Calculated properties

r2SCAN+rVV10 run on Zn0.943Ge0.057Te [F-43m], configurationally random alloy finished: mixing energy = 10.1 meV/atom, interaction parameter = 0.373 eV per shared site, density = 5.63 g/cm³, volume above Vegard's law = -0.1 %
DFT-r2SCAN run on BaSrNb5O9 [P4/mmm], configurationally random alloy finished: mixing energy = 0.8 meV/atom, interaction parameter = 0.027 eV per shared site, density = 6.57 g/cm³, volume above Vegard's law = 0.0 %
DFT-r2SCAN run on Cd0.25Mg0.75SiAs2 [I-42d], random alloy finished: mixing energy = -0.6 meV/atom, interaction parameter = -0.012 eV per shared site, density = 3.96 g/cm³, volume above Vegard's law = 0.0 %
DFT-r2SCAN run on GdTa0.25Nb0.75O4 [C2/c], configurationally random alloy finished: mixing energy = 0.3 meV/atom, interaction parameter = 0.010 eV per shared site, net spin moment = 0.00 μB/atom, density = 7.34 g/cm³, volume above Vegard's law = 0.0 %
r2SCAN+U run on Sr2V0.5Sn0.5O4 [I4/mmm], configurationally random alloy finished: mixing energy = 7.6 meV/atom, interaction parameter = 0.213 eV per shared site, net spin moment = 0.00 μB/atom, density = 5.45 g/cm³, volume above Vegard's law = 0.2 %
r2SCAN+U run on Fe0.75Zn0.25Ta2O6 [P42/mnm], configurationally random alloy finished: mixing energy = 0.0 meV/atom, interaction parameter = 0.001 eV per shared site, density = 8.22 g/cm³, volume above Vegard's law = 0.0 %
DFT-r2SCAN run on Ni0.492Al0.508 [Fm-3m], configurationally random alloy finished: mixing energy = -378.1 meV/atom, interaction parameter = -1.513 eV per shared site, net spin moment = 0.00 μB/atom, density = 5.76 g/cm³, volume above Vegard's law = -6.0 %
DFT-r2SCAN run on Hf0.25Sc0.75Ge2 [Cmcm], configurationally random alloy finished: mixing energy = -11.5 meV/atom, interaction parameter = -0.184 eV per shared site, density = 6.80 g/cm³, volume above Vegard's law = -0.3 %
DFT-r2SCAN run on SrZr0.375Sn0.625O3 [Pnma], configurationally random alloy finished: mixing energy = -7.7 meV/atom, interaction parameter = -0.163 eV per shared site, density = 6.00 g/cm³, volume above Vegard's law = 0.1 %
DFT-r2SCAN run on Al0.923B0.077As [F-43m], configurationally random alloy finished: mixing energy = 42.0 meV/atom, interaction parameter = 1.184 eV per shared site, density = 3.78 g/cm³, volume above Vegard's law = 0.1 %
r2SCAN+rVV10 run on CdMgSe (Cd content 25%) [P63mc], configurationally random alloy finished: mixing energy = 1.8 meV/atom, interaction parameter = 0.020 eV per shared site, density = 3.91 g/cm³, volume above Vegard's law = 0.0 %
DFT-r2SCAN run on CuAl0.625Ga0.375Se2 [I-42d], configurationally random alloy finished: mixing energy = 0.7 meV/atom, interaction parameter = 0.011 eV per shared site, density = 5.06 g/cm³, volume above Vegard's law = 0.0 %